DFT results

C6* ring-to-chain transformation on the (110) surface of molybdenum, chain-C6: a chain of bare carbon atoms, ring-C6: a ring of bare carbon atoms by r2SCAN+rVV10//rev-vdW-DF2 (remark: not checked against measurements) -> reaction energy (each species adsorbed separately) -1.27 eV
CH3NHCH2* → CH3NHCH* + H* on Ru(10-11) by r2SCAN+rVV10//rev-vdW-DF2 (remark: not checked against measurements) -> reaction energy (each species adsorbed separately) -0.38 eV